Simulation summary

## MgAs₂O₆ in No. 113
SCAN results
computed minimum direct band gap: 0.647 eV

## C₄H₆N₄O₃Se₂ in No. 2, in the C₄H₆N₄O₃S₂ lattice
HSE06+D3(BJ) results
computed minimum direct band gap: 4.218 eV
hole conductivity effective mass (directional harmonic mean): 3.933 m0

## TiSnPtS₆ in No. 146, +2% (0001) biaxial strain
HSE06+D3 results
computed minimum direct band gap: 1.671 eV
hole conductivity effective mass (directional harmonic mean): 0.937 m0
strain energy E_s: 7.434 meV per atom
average in-plane normal stress (+ tensile, − compressive): 2.925 GPa

## KInBiH in P3m1
r2SCAN50 results
remark: doubtful
computed minimum direct band gap: 2.574 eV